DFT results

r2SCAN predicts that Ni3Au2Sn2 [R-3m] has a volume-normalized absorption cross section of a small nanosphere in water (400–700 nm) of 20 μm²/μm³ and a volume-normalized absorption cross section of a small nanosphere in water (700–1350 nm) of 5.8 μm²/μm³.

r2SCAN predicts that YCu8Zn4 [I4/mmm] has a volume-normalized absorption cross section of a small nanosphere in water (400–700 nm) of 21 μm²/μm³ and a volume-normalized absorption cross section of a small nanosphere in water (700–1350 nm) of 2.4 μm²/μm³.